First-principles data

DFT-r2SCAN run on amorphous In-Ga oxide (In:Ga = 1:1), O atom (bonded to 2 In and 1 Ga; 3.10 Å from the defect) at interstitial H (charge -1; as H on metal; nearest metals Ga at 1.6 Å, In at 1.9 Å, Ga at 2.7 Å, In at 2.9 Å and Ga at 3.0 Å) (remark: such values missed their lab check; a learned potential made the glass; usually not the lowest form at this charge) finished: ¹⁷O quadrupolar coupling constant C_Q = 4.94 MHz, asymmetry parameter η of the electric field gradient tensor = 0.83
DFT-PBEsol run on Ce-substituted rutile TiO2 (3 Ce_Ti per 8-f.u. cell), one quasi-random cell, stress-free, space group C2, the ideal rutile cell's axes a ≤ b (remark: the same calculation in r2SCAN+rVV10 missed its lab check; the cell is polar, so this may be a frozen ferroelectric's response; undoped rutile TiO2 comes out much too soft) finished: frequency of the a-polarised soft phonon = 50 cm^-1, soft-mode frequency ω_s in the b direction = 50 cm^-1, c-axis soft-mode frequency = 104 cm^-1, soft-mode fraction of the ionic dielectric tensor component ε_ion,aa = 0.11, ratio of the soft-mode dielectric strength to the ionic permittivity along b = 0.11, fraction of the c-axis ionic permittivity due to the soft mode = 0.27
HSE06+rVV10 on r2SCAN+rVV10 geometries run on In single atom on defective free-standing 1H-WSe2 monolayer with one missing W atom (remark: not checked against measurements; a trap on the path costs more to leave; from below, a trap on the path costs more to leave; leaving the opening costs more) finished: crossing barrier from the upper face to the lower face, with the landed adatom as initial state = 0.08 eV, crossing barrier from the lower face to the upper face, with the landed adatom as initial state = 0.08 eV
ωB97M-V//ωB97X-D3(BJ) run on F-loss channel forming GeF2Cl⁻ in DEA to gaseous GeF3Cl (remark: not checked against measurements) finished: thermodynamic threshold energy at 0 K = 1.32 eV
r2SCAN+rVV10 run on Pt single atom on defective free-standing 1H-WSe2 monolayer with one missing W atom (remark: not checked against measurements; leaving the opening costs more) finished: crossing barrier from the upper face to the lower face, with the landed adatom as initial state = 0.13 eV, crossing barrier from the lower face to the upper face, with the landed adatom as initial state = 0.13 eV
HSE06 (partly with r2SCAN force constants) + T-matrix and Boltzmann transport run on cubic indium sesquioxide, Se substitutional on O, neutral (remark: the same calculation in r2SCAN missed its lab check) finished: lattice thermal conductivity (LTC) with 1 × 10^17 defects/cm^3 at T = 300 K = 12.8 W/(m·K), lattice component of the thermal conductivity at 300 K with 1 × 10¹⁸ defects per cm³ = 12.7 W/(m·K), lattice heat conductivity for 1 × 10¹⁹ defects per cubic centimeter at 300 K = 12.4 W/(m·K), κ_L at 300 K with 1 × 10²⁰ defects/cm³ = 10.3 W/(m·K), κ_L at 300 K with 1 × 10²¹ defects/cm³ = 6.22 W/(m·K)
DFT-r2SCAN run on InAl7N8 (space group Cm), P on N's site, an ordered alloy, on the 2a site with 4 Al neighbours at a mean 1.94 Å (remark: this charge state isn't settled) finished: distance between P and its nearest neighbor Al in the +1 charge state = 2.25 Å, displacement of P from the lattice site in charge state +1 = 0.04 Å, distance between P and its nearest neighbor Al in the 0 charge state = 2.22 Å, displacement of P from the lattice site in charge state 0 = 0.06 Å
a collision-limit estimate on ωB97M(2)//PBE0-D3(BJ) run on the gas-phase reaction BMe2(OH) → BMe(OH) + Me (remark: not checked against measurements) finished: common logarithm of an upper bound on the high-pressure-limit rate constant in s⁻¹ at 200 °C = -29.7, common logarithm of an upper bound on the high-pressure-limit rate constant in s⁻¹ at 300 °C = -21.3, common logarithm of an upper bound on the high-pressure-limit rate constant in s⁻¹ at 400 °C = -15.4
HSE06 on r2SCAN+rVV10 geometries run on cubic zinc-blende AlN with 12.5% of the cations substituted by Sc, stress-free, one quasi-random Al42Sc6N48 cell (remark: this method missed its lab check) finished: calculated band-gap energy (counting any defect levels) = 4.4 eV
DFT-r2SCAN run on α-titanium (space group P63/mmc), Pt substitutional (remark: the same calculation in PBEsol missed its lab check) finished: relaxation volume = -4.9 Å³, dE_f/dε for biaxial strain in the (001) plane, tension positive = 48 meV/%, ∂E_form/∂ε for [100] uniaxial loading with free lateral relaxation, tensile strain positive = 15 meV/%
rev-vdW-DF2 + harmonic transition-state theory run on H penetration into NiAl(110) (Al/Ni termination), 1.4 H atoms/nm², from its most stable site up to 2.15 Å deep to that 2.15 to 4.3 Å deep, no tunneling (remark: not checked against measurements) finished: log10 of the rate coefficient in 1/s at 200 °C = 6.3, log10 of the rate coefficient in 1/s at 300 °C = 7.4, log10 of the rate coefficient in 1/s at 400 °C = 8.3
DFT-r2SCAN run on InGaZnO4:Hf (R3m, 25% substitution on the In site, [Hf] = 3.1×10²¹ cm⁻³), crystal with Ga and Zn in separate layers, periodic array of neutral dopants, at the undoped r2SCAN lattice, no spin-orbit coupling (remark: the same calculation in HSE06 missed its lab check) finished: optical effective mass along the c axis (undoped host, rigid bands, same electron concentration) = 1.01 mₑ, m_opt,⊥c (undoped host, RBA, matched electron concentration) = 0.561 mₑ
rev-vdW-DF2 run on adsorbed SiCl3CH3 on Ni/Si-terminated NiSi(111) (remark: this method missed its lab check) finished: adsorbate binding energy (negative = attractive) = -0.45 eV, formation energy w.r.t. CH4(g) + SiH4(g) + HCl(g) + H2(g) = -2.83 eV
transition-state theory on r2SCAN-D4//PBE0-D3(BJ) run on gas-phase reaction WO2Br2 + NH3 → WO2Br(NH2) + HBr (remark: not checked against measurements; the barrier from the reactants' complex may be much higher) finished: lg(k′/s⁻¹) at 200 °C and 100 Pa coreactant partial pressure, pseudo-first-order = -3.4, lg(k′/s⁻¹) at 300 °C and 100 Pa coreactant partial pressure, pseudo-first-order = -2.4, lg(k′/s⁻¹) at 400 °C and 100 Pa coreactant partial pressure, pseudo-first-order = -1.6
ωB97M(2)//PBE0-D3(BJ) run on the gas-phase reaction Sn(iPr)(NMe2)3 → SnH(iPr)(NMe2)2 + MeN=CH2 (remark: not checked against measurements) finished: ΔH^‡(298 K), single step = 239.1 kJ/mol
ωB97M(2)//PBE0-D3(BJ) run on gas-phase reaction VCl3(OiPr) → VCl3 + OiPr (remark: not checked against measurements) finished: bond dissociation enthalpy (BDE) at 298 K = 357.9 kJ/mol
r2SCAN on r2SCAN+rVV10 geometries run on bare Si(100), with buckled dimers (p(2×2)), F atom (in FS; bonded to S) of reacted SF4 (split into FS (on Si) and 3 × F (on Si)), coverage 0.85 per nm² (remark: other products may be lower; less sure, as electrons probably drifted into a level that the hole pulls down) finished: final-state Bader charge of F, including the core-hole charge = 0.02 e, number of electrons gained by the adsorbate on core-hole formation from Bader analysis, which overestimates the charge transfer = 0.51
DFT-r2SCAN run on sandwich of non-crystalline SiO2 between TaN(001) slabs (oxygen content raised by 4.0 atoms per nm²), Ta atom (bonded to 5 N at 2.15 to 2.29 Å and 2 Ta at 2.73 Å; in the electrode's outer plane) in a stack (remark: one small model of the interface) finished: ground-state QTAIM charge of Ta = 1.73 e
ωB97M-V//ωB97X-D3(BJ) run on homogeneous gas-phase protolytic reaction between BCl3 and HI producing BCl2I and HCl finished: heat of reaction ΔH at 298 K = 30.4 kJ/mol, reaction Gibbs energy Δ_rG at 100 °C and 1 bar = 26.8 kJ/mol, reaction Gibbs energy Δ_rG at 200 °C and 1 bar = 25.9 kJ/mol, reaction Gibbs energy Δ_rG at 300 °C and 1 bar = 24.9 kJ/mol, reaction Gibbs energy Δ_rG at 400 °C and 1 bar = 23.9 kJ/mol
DFT-PBEsol run on Ru (ruthenium metal) (space group P63/mmc), Al randomly substituted for Ru, 6.2 per 100 lattice sites finished: typical Al–Al nearest-neighbor distance = 3.57 Å, typical nearest-neighbor distance from Al to Ru = 2.63 Å, typical Ru–Ru nearest-neighbor distance = 2.60 Å
optB88-vdW//rev-vdW-DF2 run on elementary step Al(CH3CH(CH2)CH3)(ads) → Al(ads) + CH3CH(CH2)CH3(ads) on the mixed Al/Rh-terminated RhAl(110) surface (remark: the same calculation in rev-vdW-DF2 missed its lab check) finished: reaction barrier measured from the adsorbed reactant = 1.41 eV
B2GP-PLYP-D3(BJ)//ωB97X-D3(BJ) run on SiH2(NiPr2)⁻ + SiH3 channel of dissociative attachment to Si2H5(NiPr2) in the gas phase, parent molecule: (diisopropylamino)disilane (remark: not checked against measurements) finished: thermodynamic threshold energy at 0 K = 2.11 eV
r2SCAN+rVV10 run on wurtzite AlN with 16.7% La on the cation sublattice, the La atoms occupying only every other basal plane, stress-free, Al40La8N48 cell (remark: not checked against measurements) finished: a-axis lattice constant = 3.242 Å, c-axis lattice constant = 5.227 Å
PBEsol on rescaled RPBE geometries run on Co (cobalt metal) (space group P63/mmc), B at a vacancy trap site, ferromagnetic (remark: not checked against measurements) finished: log₁₀(N_vac/N_host) for a trapped B fraction of 0.5 at T = 100 °C = -30.2, log₁₀(N_vac/N_host) for a trapped B fraction of 0.5 at T = 400 °C = -17.6, log₁₀(N_vac/N_host) for a trapped B fraction of 0.5 at T = 800 °C = -11.8
ωB97M-V/SMD//B3LYP-D4 with no outer waters run on aqueous [Ni(C7H5N2)(H2O)5]⁺ ion, octahedral, triplet, ligand bound by 1 ring N; ligand, in any protonation state: benzimidazole finished: E_HOMO = -8.168 eV, orbital energy of the possibly diffuse LUMO = 0.496 eV, ΔG_solv (implicit solvent) = -398.5 kJ/mol, dipole moment (origin at the center of mass) = 19.76 D
ωB97X-D3(BJ) run on gaseous FeMe2, name: dimethyliron finished: distance between the central Fe atom and a coordinating C atom = 2.035 Å, ∠C–Fe–C = 173 degrees
harmonic transition-state theory on rev-vdW-DF2 run on the reaction SiH2I* → SiHI* + H* on Mo(110) (remark: this method missed its lab check on barriers) finished: log10(k_f/s⁻¹) at 200 °C = 12.7, log10(k_f/s⁻¹) at 300 °C = 12.8, log10(k_f/s⁻¹) at 400 °C = 12.9, base-10 logarithm of the per-site reverse rate constant in s⁻¹ at 300 °C and unit coverages = 8.2
DFT-r2SCAN run on Cu (space group Fm-3m), cleavage through a sheet of W on Cu sites in the (111) plane, 4.52 W per nm² or 1 per 4 primitive cells of the plane, neutral cell, cut between atomic planes 2.06 Å apart, with W on the relaxed surface after cleaving finished: Bader charge on W = 0.42 e, d_min(W-Cu) = 2.528 Å, W height above the topmost host atom = 0.07 Å, W magnetic moment = 1.35 μB
CCSD(T)//ωB97X-D3(BJ) run on gas-phase dissociation GaMe3(OH2) → GaMe2(OH2) + CH3 (remark: not checked against measurements) finished: bond dissociation energy (BDE) at 0 K = 3.36 eV
r2SCAN-D4//ωB97X-D3(BJ) run on the gas-phase dissociative electron attachment e⁻ + IrF2Cl → IrF2 + Cl⁻ (remark: not checked against measurements) finished: thermodynamic threshold energy at 0 K = -0.53 eV
r2SCAN+rVV10 run on hydroxylated (-111) surface of monoclinic ZrO2 with 4.5 bridging OH groups per nm², O atom (in C4H10O3P; bonded to P, and to Zr of the surface) of reacted BuPO3H2 (split into C4H10O3P (on Zr) and H (on O)), coverage 0.75 per nm² (remark: other products may be lower) finished: internuclear distance of the oxygen-phosphorus bond = 1.53 Å, O(adsorbate)-Zr(surface) bond distance = 2.15 Å, vertical position with respect to the top non-H surface atom prior to adsorption = 0.4 Å
DFT-r2SCAN run on Ti5Si3 (pentatitanium trisilicide) (space group P63/mcm), vacancy-mediated migration of Ta, on Ti's site, paired with a vacancy of Ti (remark: this method missed its lab check) finished: extrinsic diffusion activation energy (fixed vacancy concentration) = 3.19 eV